Nitrogen-site silicon (Si$_{\mathrm{N}}$) (6-fold site) in trigonal ZnHfN$_2$ in P3m1, trigonal (1 in 18) was studied in r²SCAN+D3(BJ), where its net spin moment of the cell equals 1 μB and its largest spin moment on one atom equals 0.203 μB. Within r2SCAN, P substituting for S in HfS2 in I41/amd (1 in 16) (remark: doubtful) is found to have a net spin moment of the cell of 0.368 μB and a largest spin moment on one atom of 0.117 μB.